Calculated properties

Compound & Case & Theory & Remark & Result \\
\hline
SrTiO$_3$/CaSnO$_3$ heterostructure, (001) orientation, at the in-plane lattice constant of CaSnO$_3$ & - & a dielectric-dependent hybrid + SOC & - & valence band offset of SrTiO$_3$ with respect to CaSnO$_3$ 1.053 eV; theoretical energy gap of SrTiO$_3$ 3.407 eV; theoretical energy gap of CaSnO$_3$ 4.986 eV \\
ThOTe(001) contacted by CoPt(001) & - & r2SCAN+rVV10 with HSE06 band edges & this method failed a lab check: a barrier's change between two metals on one substrate & n-type Schottky barrier -0.12 eV; p-type Schottky barrier 0.66 eV \\
film of Ru$_2$B$_3$ on c-BN(110) & - & r2SCAN with HSE06 band edges & this method failed its lab check & n-type Schottky barrier 2.65 eV; p-type Schottky barrier 3.14 eV \\
monolayer GaTe on W(111) & - & r2SCAN+rVV10 with HSE06 band edges & the sheet didn't stay whole; this method failed a lab check: a barrier's change between two contacts, against spectra & n-type Schottky barrier 1.09 eV; p-type Schottky barrier 1.032 eV \\
Sb$_2$Se$_3$(100) on a La$_2$TiO$_5$(100) substrate & - & r2SCAN+rVV10 & - & ideal work of separation 0.85 J/m2; minimum atom–atom distance between film and substrate 2.07 Å; interface dipole 0.90 eV \\
In0.4375Ga0.5625As/In0.1875Ga0.8125As0.5Sb0.5 on InP(001) & - & HSE06 + SOC & - & conduction band offset of In$_{0.1875}$Ga$_{0.8125}$As$_{0.5}$Sb$_{0.5}$ with respect to In$_{0.4375}$Ga$_{0.5625}$As 0.381 eV; valence band offset of In$_{0.4375}$Ga$_{0.5625}$As with respect to In$_{0.1875}$Ga$_{0.8125}$As$_{0.5}$Sb$_{0.5}$ -0.419 eV; theoretical energy gap of In$_{0.4375}$Ga$_{0.5625}$As 0.627 eV; theoretical energy gap of In$_{0.1875}$Ga$_{0.8125}$As$_{0.5}$Sb$_{0.5}$ 0.589 eV \\
interstitial Na at the SiO$_2$/Si(111) interface, abrupt model & at a coverage of 1.95 × 10¹⁴ atoms cm⁻² & HSE & energies inside the insulator are largely the cost of charging the slab; a lone dopant may differ; an idealized interface; this method failed its lab check & ΔE (main interface site → interstitial site in Si interior) 2.38 eV; relative energy of the impurity substituting for O at the interface, referenced to the main interface site 0.05 eV; interstitial site energy at the interface, referenced to the main interface site 0.00 eV \\
TcSi3 on amorphous ZrO2 & - & r²SCAN & a learned potential made the glass & metal work function after separation from the dielectric 4.757 eV; work of separation W$_{sep}$ without relaxation 1.779 J/m2 \\
KCl(100)/hexagonal CdSe(10-10) heterojunction & - & r2SCAN+rVV10 with HSE06 band edges & - & valence band offset of KCl with respect to CdSe -2.07 eV; conduction band offset of KCl with respect to CdSe 3.07 eV \\
MgCl$_2$(0001) on a BaTiF$_6$(11-20) substrate & - & r2SCAN+rVV10 & - & ideal work of separation 0.16 J/m2; minimum atom–atom distance between film and substrate 2.93 Å; interface dipole -0.05 eV \\
NiSi$_3$P$_4$(102) on a c-BN(110) substrate & - & r2SCAN+rVV10 & - & ideal work of separation 0.93 J/m2; minimum atom–atom distance between film and substrate 1.88 Å; interface dipole 0.27 eV \\
In$_{0.375}$Ga$_{0.625}$Sb/InAs$_{0.75}$Sb$_{0.25}$ heterostructure, (001) orientation, at the in-plane lattice constant of In$_{0.375}$Ga$_{0.625}$Sb & - & HSE06 + SOC & a layer has next to no gap & conduction band offset of InAs$_{0.75}$Sb$_{0.25}$ with respect to In$_{0.375}$Ga$_{0.625}$Sb -0.599 eV; valence band offset of In$_{0.375}$Ga$_{0.625}$Sb with respect to InAs$_{0.75}$Sb$_{0.25}$ 0.308 eV; theoretical energy gap of In$_{0.375}$Ga$_{0.625}$Sb 0.252 eV; theoretical energy gap of InAs$_{0.75}$Sb$_{0.25}$ -0.038 eV \\
MoSi$_2$(001)/Si(110) interface with Pt substituted for Mo & at a coverage of 1.59 × 10¹⁴ atoms cm⁻² & r²SCAN & the contact is strongly strained; a lone dopant may differ; an idealized interface; this method failed its lab check & ΔE vs. main interface site (Si site, Si interior) 1.37 eV; E$_{rel}$ (substitutional, Si atomic layer 2, main interface site = 0) -0.03 eV; substitutional impurity energy on the molybdenum site in the second atomic plane of MoSi$_2$, referenced to the principal interface site 0.00 eV; energy for Mo-site substitution in the MoSi$_2$ interior with respect to the main interfacial site 1.33 eV \\
Sc$_2$O$_3$(100) on a Si$_2$CN$_4$(100) substrate & - & r2SCAN+rVV10 & - & ideal work of separation 1.59 J/m2; minimum atom–atom distance between film and substrate 1.60 Å; interface dipole -0.73 eV \\
C2/c Pd5B2(100) on P21/c LaTaO4(001) & - & r2SCAN+rVV10 with HSE06 band edges & this method failed a lab check: a barrier's change between two metals on one substrate & n-type Schottky barrier 1.51 eV; p-type Schottky barrier 3.48 eV \\
Ca$_3$SiO(100)/RuSi(110) heterojunction & - & r2SCAN+rVV10 with HSE06 band edges & - & valence band offset of Ca$_3$SiO with respect to RuSi 0.51 eV; conduction band offset of Ca$_3$SiO with respect to RuSi 0.37 eV \\
MgTe$_2$(110)/Ba$_2$ZnAs$_2$(010) heterojunction & - & r2SCAN+rVV10 with HSE06 band edges & - & valence band offset of MgTe$_2$ with respect to Ba$_2$ZnAs$_2$ -0.52 eV; conduction band offset of MgTe$_2$ with respect to Ba$_2$ZnAs$_2$ 0.11 eV \\
carbon replacing silicon at the interface between ScSi(010) and Si(001) & at a coverage of 1.69 × 10¹⁴ atoms cm⁻² & HSE & another sort of site lies lower; the Fermi level reaches a band edge; a lone dopant may differ; an idealized interface; the same calculation in r2SCAN failed its lab check & n-type Schottky barrier height 0.31 eV; hole barrier height 0.84 eV \\
P63/mmc MoTe2(0001) on P42/mnm ZnF2(100) & - & r2SCAN+rVV10 & - & ideal work of separation 0.29 J/m2; minimum atom–atom distance between film and substrate 3.20 Å; interface dipole -0.32 eV \\
MgSe/Zn0.9375Cd0.0625Te on Hg0.125Mg0.875Se(001) & - & HSE06 + SOC & - & conduction band offset of Zn$_{0.9375}$Cd$_{0.0625}$Te with respect to MgSe 0.319 eV; valence band offset of MgSe with respect to Zn$_{0.9375}$Cd$_{0.0625}$Te -1.887 eV; theoretical energy gap of MgSe 3.496 eV; theoretical energy gap of Zn$_{0.9375}$Cd$_{0.0625}$Te 1.928 eV \\
1L-GaS contacted by Pd(110) & - & r2SCAN+rVV10 with HSE06 band edges & this method failed a lab check: a barrier's change between two contacts, against spectra & n-type Schottky barrier 1.129 eV; p-type Schottky barrier 2.145 eV \\
TiAl(101) on a GdScO$_3$(110) substrate & - & r2SCAN+rVV10 & - & minimum atom–atom distance between film and substrate 1.90 Å; interface dipole 1.37 eV \\
C2/m CuAl(11-2) on Immm K2PtS2(011) & - & r2SCAN+rVV10 & this method failed a lab check: work of separation & ideal work of separation 0.81 J/m2 \\
YAg(100) on a Ru(10-11) substrate & - & r2SCAN+rVV10 & - & ideal work of separation 3.96 J/m2; minimum atom–atom distance between film and substrate 2.62 Å; contact potential across the interface -1.72 eV \\